{"formula": "YInCO", "sg": "P6₃mc", "xc": "WC", "formation energy per atom [eV per atom]": -1.18}
{"formula": "intermetallic Zr₂FeRh", "sg": "P4/mmm", "xc": "AM05", "formation energy per atom [eV per atom]": -0.50}
{"formula": "TaVGe₂Si₂", "sg": "C2/m", "xc": "DFT-r2SCAN", "formation energy per atom [eV per atom]": -0.20}
{"formula": "Ba₂SrV₂O₈ (barium strontium vanadium oxide)", "sg": "R3̄m", "xc": "WC", "remark": "doubtful: it includes the strain energy of another functional's geometry", "formation energy per atom [eV per atom]": -2.88}
{"formula": "Pb₂P₂Te₅", "sg": "P3̄m1", "xc": "DFT (LDA)", "formation energy per atom [eV per atom]": -0.04}
{"formula": "Sr₄GeSI₂", "sg": "P2/m", "xc": "AM05", "formation energy per atom [eV per atom]": -1.38}
{"formula": "AgRhSe₂ (silver rhodium selenide)", "sg": "R3̄m", "xc": "MS0", "formation energy per atom [eV per atom]": -0.23}
{"formula": "SrAl₂SnO₆ (strontium aluminum tin oxide)", "sg": "R3", "xc": "DFT-HSE06", "formation energy per atom [eV per atom]": -2.58}
{"formula": "Sc₃Bi₂S (scandium bismuth sulfide)", "sg": "Immm", "xc": "SOGGA11", "formation energy per atom [eV per atom]": -1.20}
{"formula": "intermetallic NbRu₃", "sg": "I4/mmm", "xc": "DFT-HSE06", "remark": "doubtful: it includes the strain energy of another functional's geometry", "formation energy per atom [eV per atom]": -0.12}
{"formula": "ordered Cs₀.₂₅Rb₀.₇₅Te", "sg": "Pm", "xc": "DFT-PBEsol", "formation energy per atom [eV per atom]": -0.83}
{"formula": "digallium tritelluride", "sg": "P2₁/m", "xc": "DFT-PBEsol", "formation energy per atom [eV per atom]": -0.21, "expt.": "Ga2Te3 (F-43m): formation enthalpy = -199 kJ/mol (298 K, calorimetry)"}
{"formula": "La3P2O", "sg": "Immm", "xc": "DFT-r2SCAN", "formation energy per atom [eV per atom]": -2.15}
{"formula": "Hf₂CSb", "sg": "R3̄m", "xc": "DFT-r2SCAN", "formation energy per atom [eV per atom]": -0.78}
{"formula": "intermetallic HfPdIn", "sg": "P6₃/mmc", "xc": "MACE-MPA-0 (machine-learned potential)", "formation energy per atom [eV per atom]": -0.50}
{"formula": "trititanium aluminide", "sg": "I4/mmm", "xc": "DFT-PBEsol", "formation energy per atom [eV per atom]": -0.26, "expt.": "Ti3Al (P63/mmc): formation enthalpy = -0.2602 eV/atom (300 K)"}